bare anatase TiO2(101), Cl atom (bonded to H, and to Ti of the surface; donating an H bond to O) of intact adsorbed HCl, coverage 0.86 per nm² / r2SCAN+rVV10 / Cl–H bond length 1.32 Å / distance from adsorbate Cl to the bonded surface Ti atom 2.85 Å / H···A contact length of the donated hydrogen bond (A = O) 1.81 Å / height h above the top non-H atom of the adsorbate-free slab 1.7 Å